First-principles data

With MACE-MPA-0 (machine-learned potential), we obtain for Zr₈Pt₂CuNi in #139 a formation energy from the elements of -0.46 eV atom⁻¹. With hybrid DFT (HSE06), we obtain for Zr₄PdAg₃ in #123 (remark: doubtful: it includes the strain energy of another functional's geometry) a formation energy from the elements of -0.11 eV atom⁻¹.